First-principles data

AuCuSn2 (#164), (10-10)-oriented surface, 14.7 Å thick by PBEsol -> density of states N(E) averaged over approximately EF ± 0.2 eV 0.439 states/eV per atom
InSb (P4/nmm), sheet, 4 layers by PBE (remark: doubtful: the k-mesh, or the interpolation on it, may be too coarse) -> density of states N(E) averaged over approximately EF ± 0.2 eV 0.207 states/eV per atom
Ti2CN (#164), (10-10)-oriented surface, 10.4 Å thick by optB88-vdW -> density of states N(E) averaged over approximately EF ± 0.2 eV 0.576 states/eV per atom
ZrLi (#129), (100)-oriented surface, 7.5 Å thick by r2SCAN -> density of states N(E) averaged over approximately EF ± 0.2 eV 0.859 states/eV per atom